Calculated properties

* Mg_In near the a-HfO$_{2}$/a-In$_{3}$GaZn$_{2}$O$_{8}$ interface, 1.1 Å into the amorphous In3GaZn2O8 from interface 2, at a site bonded to 6 O: HSE06 (remark: one site in one model; a metastable level; the glass itself may hold the carrier; involves a charge at which the stack's own anions bond to each other; not converged with the cell's size; this method missed its lab check) thermodynamic charge-state transition energy (+1/0) measured from the valence band top of amorphous In$_{3}$GaZn$_{2}$O$_{8}$ 1.76 eV, E$_{CBM}$(a-In$_{3}$GaZn$_{2}$O$_{8}$) − ε(+1/0) 0.50 eV, thermodynamic charge-state transition energy (+1/0) measured from the valence band top of amorphous HfO$_{2}$ 1.76 eV, E$_{CBM}$(a-HfO$_{2}$) − ε(+1/0) 3.79 eV